First-principles data

Bi3SbTe6, 2D sheet | PW91 | ionization potential 5.22 eV
Sb3InSe2Te4, 2D sheet, uniaxial strain of +1.5% in the sheet plane, transverse to the shortest primitive vector, no Poisson relaxation | GGA-PBE (remark: doubtful) | ionization potential 4.98 eV
ZrSn2S3Se3, 2D sheet, constrained to the TiSn2S3Se3 lattice | HSEsol (remark: doubtful) | ionization potential 6.59 eV
cadmium difluoride (CdF2), 2D sheet, biaxial in-plane strain ε = +1% | GGA-PBE | ionization potential 8.76 eV
dibismuth tritelluride (Bi2Te3), 2D sheet, biaxial in-plane strain ε = +1% | PW91 | ionization potential 5.49 eV
TiSn2S3Se3, sheet, +1% uniaxial strain along a shortest lattice vector, other dimensions held | r²SCAN (remark: doubtful) | ionization potential 6.40 eV
TiSSe, 2D sheet, constrained to the SnSSe lattice | HSE (remark: doubtful) | ionization potential 6.14 eV
cadmium zinc bromide CdZnBr4, 2D sheet | GGA-PBEsol | ionization potential 7.03 eV
tin(IV) oxide (SnO2), 2D sheet | GGA-PBEsol | ionization potential 8.41 eV
indium gallium sulfide InGaS2, 2D sheet, biaxial in-plane strain ε = -0.5% | HSE (remark: doubtful) | ionization potential 7.14 eV
hafnium(IV) selenide (HfSe2), 2D sheet | HSE | ionization potential 6.10 eV
GeSb2Se4, sheet | r2SCAN+rVV10 (remark: doubtful) | ionization potential 4.94 eV
GeSc2SeTe3, 2D sheet, biaxial in-plane strain ε = -0.5% | rev-vdW-DF2 (remark: doubtful) | ionization potential 4.91 eV
Hf2TeSeS2, 2D sheet, biaxial in-plane strain ε = +0.5% | r²SCAN | ionization potential 5.88 eV
cobaltous chloride (CoCl2), 2D sheet, uniaxially strained by +0.75% along a shortest lattice vector | HSE03 | ionization potential 7.67 eV
W2S3Se, 2D sheet, uniaxial strain of +1% in the sheet plane, transverse to the shortest primitive vector, no Poisson relaxation | GGA-PBEsol (remark: doubtful) | ionization potential 5.39 eV